Task: estimate the RPBE + Boltzmann transport with electron-phonon scattering result for D022 Ga$_{3}$Hf in I4/mmm, #139 (remark: the same calculation in r2SCAN missed its lab check).
Answer: electron-phonon resistivity at 295 K along [100] 12.3 μΩ·cm, electrical resistivity due to phonon scattering at 295 K, current along c 13.9 μΩ·cm, resistivity due to phonon scattering at T = 295 K (1/σ$_{avg}$, with σ averaged over directions) 12.8 μΩ·cm and electron mean free path at 295 K, ρλ/ρ$_{ph}$ 11.9 nm

Task: estimate the r2SCAN + Boltzmann transport result for C40 VSi$_{2}$ in P6$_{2}$22, #180 (remark: this method missed its lab check).
Answer: electron-phonon resistivity at 295 K along [100] 69.7 μΩ·cm, electrical resistivity due to phonon scattering at 295 K, current along c 33.3 μΩ·cm and phonon-limited electrical resistivity at 295 K, averaged over directions 51.1 μΩ·cm

Task: estimate the RPBE + Boltzmann transport with electron-phonon scattering result for AlB2-type LuB$_{2}$ (remark: the same calculation in r2SCAN missed its lab check).
Answer: electron-phonon resistivity at 295 K along [100] 10.0 μΩ·cm, electrical resistivity due to phonon scattering at 295 K, current along c 10.5 μΩ·cm, resistivity due to phonon scattering at T = 295 K (1/σ$_{avg}$, with σ averaged over directions) 10.2 μΩ·cm and electron mean free path at 295 K, ρλ/ρ$_{ph}$ 10.6 nm

Q: What does RPBE + Boltzmann transport with electron-phonon scattering give for PtBaSb in P-6m2, #187 (remark: the same calculation in r2SCAN missed its lab check; without dispersion, so weakly bound layers or chains may lie too far apart)?
A: The electron-phonon resistivity at 295 K along [100] is 37.4 μΩ·cm, the electrical resistivity due to phonon scattering at 295 K, current along c is 383 μΩ·cm, the resistivity due to phonon scattering at T = 295 K (1/σ$_{avg}$, with σ averaged over directions) is 53.5 μΩ·cm and the electron mean free path at 295 K, ρλ/ρ$_{ph}$ is 2.99 nm.

Q: What does RPBE + Boltzmann transport with electron-phonon scattering give for rock salt YS in Fm-3m, #225 (remark: the same calculation in r2SCAN missed its lab check)?
A: The phonon-limited electrical resistivity at 295 K is 30.1 μΩ·cm and the electron mean free path at 295 K, ρλ/ρ$_{ph}$ is 3.39 nm.

Q: What does r2SCAN + Boltzmann transport with electron-phonon scattering give for B1 HfN (remark: this method missed its lab check)?
A: The phonon-limited electrical resistivity at 295 K is 15.3 μΩ·cm and the electron mean free path at 295 K, ρλ/ρ$_{ph}$ is 4.29 nm.

Q: What does RPBE + Boltzmann transport with electron-phonon scattering give for YHg in Pm-3m (remark: the same calculation in r2SCAN missed its lab check)?
A: The phonon-limited electrical resistivity at 295 K is 34.4 μΩ·cm and the electron mean free path at 295 K, ρλ/ρ$_{ph}$ is 3.71 nm.

Q: What does PBEsol + Boltzmann transport with electron-phonon scattering give for rock salt BiSc in Fm-3m, #225 (remark: the same calculation in r2SCAN missed its lab check; without dispersion, so weakly bound layers or chains may lie too far apart)?
A: The phonon-limited electrical resistivity at 295 K is 17.6 μΩ·cm and the electron mean free path at 295 K, ρλ/ρ$_{ph}$ is 22.3 nm.

Task: estimate the PBEsol + Boltzmann transport with electron-phonon scattering result for Ca$_{2}$N in R-3m, #166 (remark: the same calculation in r2SCAN missed its lab check; without dispersion, so weakly bound layers or chains may lie too far apart).
Answer: electron-phonon resistivity at 295 K along [100] 7.46 μΩ·cm, electrical resistivity due to phonon scattering at 295 K, current along c 118 μΩ·cm, resistivity due to phonon scattering at T = 295 K (1/σ$_{avg}$, with σ averaged over directions) 10.8 μΩ·cm and electron mean free path at 295 K, ρλ/ρ$_{ph}$ 26.6 nm

Task: estimate the r2SCAN + Boltzmann transport with electron-phonon scattering result for B2 CuSc (remark: this method missed its lab check).
Answer: phonon-limited electrical resistivity at 295 K 22.6 μΩ·cm and electron mean free path at 295 K, ρλ/ρ$_{ph}$ 4.12 nm

Task: estimate the r2SCAN + Boltzmann transport result for fluorite-type In$_{2}$Au (remark: this method missed its lab check).
Answer: phonon-limited electrical resistivity at 295 K 7.71 μΩ·cm, phonon-limited electrical resistivity at 373 K 9.79 μΩ·cm and phonon-limited electrical resistivity at 673 K 17.7 μΩ·cm

Task: estimate the r2SCAN + Boltzmann transport result for SrAg5 in P6/mmm (remark: this method missed its lab check).
Answer: electron-phonon resistivity at 295 K along [100] 10.3 μΩ·cm, electrical resistivity due to phonon scattering at 295 K, current along c 4.59 μΩ·cm and phonon-limited electrical resistivity at 295 K, averaged over directions 7.27 μΩ·cm